With DFT-r2SCAN, we obtain for SrPd2H3 [I4/mmm] an energy above competing phases of 27 meV/atom and a states at Fermi level of 0.11 per eV per atom.
With DFT-r2SCAN, we obtain for Zr3Nb2Si3B [P63/mcm] an energy above competing phases of 38 meV/atom and a states at Fermi level of 0.29 per eV per atom.
With r2SCAN+rVV10, we obtain for monoclinic C3La2 [C2/m] an energy above competing phases of 18 meV/atom and a states at Fermi level of 0.44 per eV per atom.
Calculations on tetragonal BCsNa2P2 [I4/mmm] with r2SCAN+rVV10 yield an energy above competing phases of -8 meV/atom.